Calculated properties

Task: estimate the r²SCAN+rVV10 result for the etch step (*Ge)2(*GeH)Ge(OH) + HBr(g) → (*Ge)2GeBr(OH) + *GeH2 (HBr breaking the Ge-Ge dimer bond) on Ge(100)-(2×1), with one OH and one H on each dimer, and every OH on the same side of the row (at the Ge that starts bonded to O at 1.80, Ge at 2.44, Ge at 2.45 and Ge at 2.51 Å, whose 2.51 Å bond breaks, 1.28 nm² cell).
Answer: Ge-Br distance at the transition state (a bond that the reaction forms) 3.27 Å, Ge-H distance at the transition state (a bond that the reaction forms) 1.76 Å, Br-H distance at the transition state (a bond that the reaction breaks) 2.03 Å, Ge-Ge distance at the transition state (a bond that the reaction breaks) 3.04 Å and lower bound on the transition state's imaginary frequency 503 cm-1